Calculations on an O atom (bonded to 1 In, 1 Ga and 2 Zn; to 1 In, 1 Ga and 1 Zn without the defect; 3.09 Å from the defect) at interstitial H (charge -1; as H on metal; nearest metals Ga at 1.6 Å, In at 2.6 Å, Zn at 2.7 Å, In at 3.4 Å and Ga at 3.6 Å) in amorphous InGaZnO4 of low density (4.75 g/cm³) with r2SCAN meta-GGA (remark: such values missed their lab check; a learned potential made the glass; usually not the lowest form at this charge) yield a quadrupole coupling C_Q of ¹⁷O of 2.87 MHz and a field-gradient asymmetry η of 0.29.